Calculated properties

Within RPBE//r2SCAN+rVV10, the etch reaction 1/2 La2O3(s) + 3 Hhfac(g) → La(hfac)3(g) + 1.5 H2O(g) of bulk La2O3 [P-3m1] (remark: only r2SCAN+rVV10 has a lab check's verdict) is found to have a total reaction energy per atom removed of -1.42 eV. Within ωB97M-V//r2SCAN+rVV10, the reaction La* + 3 F* + 2 HCl(g) → La vacancy + LaFCl2(g) + 2 HF(g) at a top La atom (originally bonded to 9 F) on LaF3(0001) (1.33 nm² cell) (remark: r2SCAN+rVV10 missed its lab check on which materials etch) is found to have a total reaction energy per atom removed of 6.54 eV. The reaction Sn* + 4 F* + 4 SiCl4(g) → Sn vacancy + SnCl4(g) + 4 SiFCl3(g) at a top Sn atom (originally bonded to 5 O and 1 F) on fluorinated (110) surface of rutile SnO<sub>2</sub> bearing 9.3 F atoms per nm² (periodic surface cell, 1.29 nm² in area) was studied in HSE06-D3(BJ)//r2SCAN+rVV10 (remark: r2SCAN+rVV10 missed its lab check on which materials etch; sensitive to the slab's thickness; the last uptake includes an O atom's return to its site), where its total reaction energy per atom removed equals 2.16 eV. The reaction Ga* + 3 F* + 3 Al(CH3)3(g) → Ga vacancy + Ga(CH3)3(g) + 3 AlF(CH3)2(g) at a top Ga atom (originally bonded to 6 F) on GaF3(01-12) at its sixfold site (2.01 nm² cell) was studied in rev-vdW-DF2//r2SCAN+rVV10 (remark: r2SCAN+rVV10 missed its lab check on which materials etch), where its total reaction energy per atom removed equals 0.16 eV.